Simulation summary

AlMn$_4$Ta$_3$ (No. 123) by r2SCAN meta-GGA (remark: metallic, and in good metals electrons carry most of the heat) => bulk modulus divided by modulus of rigidity 1.80, speed of sound (longitudinal) 5.20 km s⁻¹, transverse speed of sound 2.94 km s⁻¹, average acoustic velocity 3.27 km s⁻¹, Debye temperature θ$_D$ 399 K, minimum phonon thermal conductivity 1.0 W/m-K
Ba$_4$Bi$_5$Ge$_2$ (No. 10) by r2SCAN+rVV10 => mean Bader atomic volume of barium 29.7 Å^3, mean Bader atomic volume of germanium 30.5 Å^3, mean Bader atomic volume of bismuth 42.1 Å^3
C$_{11}$H$_9$ClN$_2$O$_2$ (No. 2) by r2SCAN + spin-orbit coupling => hole-band spin splitting 0.00 meV, VB spin-splitting coefficient α 0.00 eV Å, conduction-band spin splitting 0.00 meV, coefficient α of the linear-in-k spin splitting in the conduction band 0.00 eV Å
Ag$_3$CrF$_7$ (No. 8) by r2SCAN+U => PDOS(E$_F$) of silver 4d orbitals per eV per atom of Ag 0.29, PDOS(E$_F$) of chromium 3d orbitals per eV per atom of Cr 0.15, PDOS(E$_F$) of fluorine 2p orbitals per eV per atom of F 0.069